First-principles data

## Rb3Sn2Br9 (P3m1)
r2SCAN+rVV10 results
computed Kane energy of the transition across the least direct gap: 1.34 eV

## YCoNiP2 (yttrium cobalt nickel phosphide) (#119)
DFT-r2SCAN results
computed band gap: 0.00 eV

## Tl2SiS3 (#2)
DFT-HSE06 results
computed band gap: 2.82 eV
experiment: band gap 2.6 eV

## Hf2Zr3Ir3N (P63/mcm)
DFT-r2SCAN results
formation energy: -1.14 eV/atom